Calculated properties

We ran r2SCAN on triclinic Na3Pu4O12 [P-1] and found that its n-type DOS effective mass is 4.0 m_e, its conduction band effective density of states Nc at 300 K is 2e+20 cm⁻³, its gap to the next-higher conduction band in the same spin channel is 0.20 eV, its spin splitting between the conduction band edges is 0.47 eV, its hole mass is 3.7 m_e and its m*_DOS,h is 3.0 m_e.